Within DFT (PBEsol), Cl substituting for Al at the Σ7 (321)[-111] symmetric tilt grain boundary in CsCl-type NiAl (one solute atom per 0.92 nm²) (remark: not checked against measurements; the solute relaxes over 1 Å off that site) is found to have an energy change on moving the solute from a substitutional site in bulk NiAl to the most stable segregation site of -1.36 eV.